Calculated properties

La2OSeF2 (space group R-3m), under 4 GPa pressure by PBEsol => volume 17 Å³/atom